gas-phase reaction HfCl4 + Si(OH)(OSiH3)3 → Hf(OSi(OSiH3)3)Cl3 + HCl, second reactant: a molecular model of a lone silanol; surface modeled: silica; ωB97X-D3(BJ); new Hf–O bond length in the first product: 1.91 Å; Hf-O Mayer BO (bond formed, product 1): 1.09; charge on Hf in the first product from Hirshfeld population analysis: 0.70 e; length of the newly formed H–Cl bond in the second product: 1.28 Å; Mayer bond order of the second product's new hydrogen–chlorine bond: 0.99
protonolysis reaction Hf(CH3O)4(g) + HCl(g) → Hf(CH3O)3Cl(g) + CH3OH(g); ωB97X-D3(BJ); reacting Hf-O bond length in reactant 1: 1.93 Å; BO_Mayer(Hf–O) of the reacting bond in reactant 1: 0.98; Hf Hirshfeld charge (first reactant): 0.88 e; separation between the H and Cl atoms of the second reactant's reacting bond: 1.28 Å; H-Cl Mayer BO (reacting bond, reactant 2): 0.99
gaseous Hf(OEt)3, name: triethoxohafnium; ωB97X-D3(BJ); distance from central Hf to ligand O: 1.928 Å; min ∠O-Hf-O: 119 degrees; largest O–Hf–O bond angle: 120 degrees
gas-phase reaction Hf(CH3O)3Cp + cyclo[NHSiH2NHSiH2] → Hf(cyclo[NSiH2NHSiH2])(CH3O)2Cp + CH3OH, second reactant: a molecular model of a silazane ring of two Si; surface modeled: silicon nitride; ωB97X-D3(BJ); reacting Hf-O bond length in reactant 1: 1.94 Å; BO_Mayer(Hf–O) of the reacting bond in reactant 1: 1.02; Hf Hirshfeld charge (first reactant): 0.73 e